At the r2SCAN-D4//ωB97X-D3(BJ) level, gaseous FeCpMe(CO) (name: carbonyl(cyclopentadienyl)(methyl)iron) (remark: the singlet is spin-contaminated, so the true gap is probably about twice this) shows a ΔE(triplet → singlet) excluding zero-point energy of 0.25 eV. According to PBE0-D3(BJ)//ωB97X-D3(BJ), gaseous SiCl(NH3)⁻ (triplet, in loosely held pieces, anion of: amminechlorosilicon) (remark: the singlet is spin-contaminated, so the true gap is probably about twice this) has a ΔE(triplet → singlet) excluding zero-point energy of 0.21 eV. At the ωB97M-V//ωB97X-D3(BJ) level, gaseous ZrCl⁺ (triplet, cation of: zirconium monochloride) (remark: the singlet is spin-contaminated, so the true gap is probably about twice this) shows a ΔE(triplet → singlet) excluding zero-point energy of 0.17 eV. According to PBE0-D3(BJ)//ωB97X-D3(BJ), gaseous Sb(vinyl) (name: vinylantimony) (remark: the singlet is spin-contaminated, so the true gap is probably about twice this) has a ΔE(triplet → singlet) excluding zero-point energy of 0.28 eV. At the ωB97M-V//ωB97X-D3(BJ) level, gaseous Ru(NMe2)⁻ (triplet, anion of: (dimethylamido)ruthenium) (remark: the singlet is spin-contaminated, so the true gap is probably about twice this; spin-contaminated) shows a ΔE(triplet → singlet) excluding zero-point energy of 0.45 eV. According to PBE0-D3(BJ)//ωB97X-D3(BJ), gaseous ZrMe⁻ (triplet, anion of: methylzirconium) (remark: the singlet is spin-contaminated, so the true gap is probably about twice this) has a ΔE(triplet → singlet) excluding zero-point energy of 0.26 eV. At the r2SCAN-D4//ωB97X-D3(BJ) level, gaseous WOCl2 (name: dichlorooxotungsten) (remark: the singlet is spin-contaminated, so the true gap may differ much; a ground state's spin is unsure) shows a ΔE(triplet → singlet) excluding zero-point energy of 0.01 eV. At the ωB97M-V//ωB97X-D3(BJ) level, gaseous Co(CO)4⁺ (triplet, cation of: tetracarbonylcobalt) (remark: a ground state's spin is unsure) shows a ΔE(triplet → singlet) excluding zero-point energy of 0.43 eV.